Simulation summary

Formula	Space group	Case	Theory	Remark	Total magnetic moment per atom [Bohr magnetons per atom]
copper aluminum gallium oxide (CuAlGaO4)	Imma	-	PBEsol+D3	-	0.14
barium cobalt fluoride (BaCo2F6)	P-31m	-	MS-B86bl	-	0.67
manganese(II) oxide (MnO)	Cmc21	under biaxial strain of -3% in the (001) plane	GGA-PBEsol	doubtful: it relaxed to a cell whose proportions differ from the given one's by over 8%	0.00
LaCoSi	P4/nmm	-	GGA-PBEsol	-	0.10
sodium indium rhodium chloride (Na2InRhCl6)	R3	constrained to the Na2LiRhCl6 lattice	mBEEF	-	0.20
strontium copper oxide (SrCu3O4)	Cmmm	-1.5% strain along [010], no Poisson relaxation	HSE	doubtful	0.12
Ir-Mn-Ga compound Ir2MnGa	P4/mmm	-	LDA (VWN)	-	1.04
La-Co-Zn compound LaCoZn	P-6m2	constrained to the LaIrZn lattice	TM	-	0.19